Computed values

Q: What does PBE give for Ca3Hg3As2P in P-6?
A: The density of states within about 0.4 eV of the Fermi level is 0.388 states/eV per atom.

Task: estimate the PET-MAD-S 1.6 (machine-learned potential) result for the (111) surface of cesium hexachlorostannate(IV) (Cs2SnCl6) in Fm-3m (film thickness 5.8 Å).
Answer: surface energy 0.09 J/m2

Q: What does r2SCAN give for a Ta atom occupying a Nb lattice site in C40 niobium disilicide (doped with 16.7% tantalum)?
A: The density of states within about 0.4 eV of the Fermi level is 0.300 states/eV per atom.

Q: What does PBE give for TiTaCo6 in P4/mmm?
A: The volume is 11.8 Å³/atom.

Task: estimate the HSE06@PBE result for a sheet of BiSb3S3Te3 in Cm (1 layer) (remark: doubtful).
Answer: ionization energy 5.96 eV

Task: estimate the optB88-vdW result for a freestanding sheet of PdPtSTe in R3m (1 layer thick).
Answer: formation energy -0.10 eV/atom

Q: What does PBE give for a freestanding sheet of 2H-cadmium diiodide (2 layers thick)?
A: The electron affinity is 3.90 eV.

Task: estimate the PBEsol result for AuTlGa in Imma (remark: doubtful: it includes the strain energy of another functional's geometry).
Answer: formation energy -0.03 eV/atom

Task: estimate the PBE result for a Ge atom occupying a Ga lattice site (site 1 of 4) in a sheet of In2Ga4SeS5 (1 out of 12).
Answer: lattice constant a 3.779 Å, lattice constant b 19.62 Å, height between the outermost atoms 5.250 Å, mean distance from the doped site to its 4 nearest neighbours 2.552 Å and change in area per atom 1.127 %

Task: estimate the MACE-MPA-0 (machine-learned potential) result for FeTeS in P21/c.
Answer: shear modulus (Hill average) 57.64 GPa, Young's modulus (Hill average) 143.2 GPa, Poisson's ratio (Hill average) 0.242, longitudinal speed of sound in a polycrystal 4.843 km/s, transverse speed of sound in a polycrystal 2.824 km/s and elastic Debye temperature 366.3 K

Task: estimate the r2SCAN result for Al substituting for Sn in SnSi3 in R-3m (1 in 8).
Answer: density of states within about 0.4 eV of the Fermi level 0.082 states/eV per atom

Task: estimate the PBE result for the (010) surface of CuInTe2 in C2/m (4.1 Å film).
Answer: electron affinity 3.76 eV

Task: estimate the PBE result for the (100) surface of WGeSi in I4mm (film thickness 6.5 Å).
Answer: work function 4.88 eV

Q: What does RPBE give for Ti3CN2 in I4/mmm?
A: The density of states within about 0.2 eV of the Fermi level is 0.347 states/eV per atom.

Q: What does PBE give for Al2InGaO6 in R3 (remark: doubtful)?
A: The hole mass (harmonic mean over directions) is 1.706 m_e.

Q: What does HSE06 give for a neutral missing O atom (next to 2 Ti) in ordered Hf0.5Ti0.5O2 in Pmc21 (24-atom supercell)?
A: The calculated widest gap near the Fermi level is 3.125 eV and the calculated gap between filled and empty levels is 1.464 eV.
In the lab, Hf0.5Ti0.5O2 (orthorhombic, Pbcn) shows an optical gap of 3.42 eV (film, as deposited, indirect allowed transition, XPS Hf:Ti 0.48:0.52, optical absorption).

Task: estimate the MACE-MPA-0+D3(BJ) (machine-learned potential) result for Li4Ta3NbO12 in R3.
Answer: formation energy -2.87 eV/atom

Task: estimate the PBE result for ordered Hf0.5Zr0.5O2 in I41/a.
Answer: volume 11.4 Å³/atom

Task: estimate the PBEsol result for the (311) surface of fluorite-type cobalt disilicide in Fm-3m (film thickness 4.8 Å).
Answer: density of states within about 0.2 eV of the Fermi level 0.516 states/eV per atom

Task: estimate the PBE result for the (100) surface of ordered Ge0.5Sn0.5O2 in Cmmm (film thickness 13.1 Å).
Answer: mean distance to the nearest neighbour 1.929 Å, distance between the film's outermost nuclei 12.71 Å and shortest distance between two atoms 1.816 Å

Q: What does PBE give for Li4I3Cl in Pm-3m?
A: The calculated band gap is 4.31 eV.

Task: estimate the PBEsol result for Ti2HfCN2 in Imm2.
Answer: density of states within about 0.2 eV of the Fermi level 0.358 states/eV per atom

Task: estimate the PBEsol result for ZrSiC2 in P63mc (remark: doubtful).
Answer: static dielectric constant 20.0

Q: What does LDA give for a freestanding sheet of CrMoAs2I2 (remark: doubtful: the cells may differ in a second way, such as a distortion that only some of them made, so their differences needn't come from the stated change)?
A: The net magnetic moment is 0.42 μB/atom.